Simulation summary

## sample 2 of the junction between Si<sub>0.5</sub>Ge<sub>0.5</sub> and amorphous Ti<sub>0.33</sub>(Si,Ge)0.67 with C in place of Ge (atomic layer 1, site 3, first coordination shell: 1 Ti, 2 Ge, 1 Si)
r2SCAN results
volume expansion caused by the dopant: -6.86 Å^3
residual energy following removal of the dopant impurity: -0.0010 eV
unrecovered volume change after removing the dopant (magnitude): 0.19 Å^3

## oxygen adsorbed on Re(0001) strained by +0.5%
r²SCAN (VASP, free layers: 3, k points: 12, layers: 7) results
O adsorption energy at 1/4 ML coverage: -3.76 eV
adsorption-induced work-function shift ΔΦ at θ = 1/4 ML: 0.06 eV

## Σ5(310) grain boundary in Mo with O at interstitial site 3, substitutional C at the loose site and substitutional O at the tight site
r2SCAN results
per-defect segregation energy: -2.11 eV
GB energy: -4.60 J/m²
excess free volume: 1.68 angstrom
specific resistance AR: 2.278 fΩ m²

## As-doped a-Ti<sub>0.62</sub>(Si,Ge)0.38/Si<sub>0.5</sub>Ge<sub>0.5</sub> contact stack (sample 1, dopant substituted for Ge at site 7 of the amorphous film, local environment of 8 Ti and 1 Si)
r²SCAN (VASP, relaxed) results
dopant segregation energy referenced to the bulk: -1.37 eV
electron SBH shift: 0.011 eV
volume expansion caused by the dopant: -0.729 Å^3

## Σ3 twist (110) copper grain boundary with an impurity O atom occupying interstice 2
r2SCAN results
excess free volume: 0.492 angstrom
specific resistance AR: 0.621 fΩ m²

## oxygen on a monolayer of Pt on Au(111)
r²SCAN (our DFT code, four layers) results
O adsorption energy at 1/4 ML coverage: -1.69 eV
differential adsorption energy of oxygen on going from 1/4 to 1/2 monolayer: -1.07 eV

## O migration along the O-Si⁴⁺-O path in a-SiO<sub>2</sub> (model A, site 80, Si-O-Si angles 138° and 171°)
HSE06 results
defect formation energy relative to the atom in c-Si: 4.50 eV

## (11-22) grain boundary in Ru with C substituted at the small-volume site
r2SCAN results
excess free volume: 0.655 angstrom
specific resistance AR: 0.896 fΩ m²

## Ru grain boundary on (10-12) with its loosely packed Ru atom replaced by S
LDA (CP2K, on a learned potential's structure, grid ry: 600, mesh ang: 28, transmission mesh ang: 130) results
specific resistance AR: 0.706 fΩ m²

## a Σ17(530) grain boundary in Mo, second form, with its roomy atom taken out and its tight atom taken out
PET-MAD (a learned potential, relaxed ang: 6.5) results
per-defect segregation energy: -2.81 eV
GB energy: 1.789 J/m²
excess free volume: 0.172 angstrom

## Σ11(332) grain boundary in Cu with substitutional S at the loose site
r2SCAN results
per-defect segregation energy: -0.47 eV
GB energy: 0.54 J/m²
excess free volume: 0.760 angstrom
specific resistance AR: 0.492 fΩ m²

## a Σ3(111) grain boundary in Cu with C in hole 1, in a 3-fold cell
r2SCAN results
excess free volume: 0.303 angstrom
specific resistance AR: 0.533 fΩ m²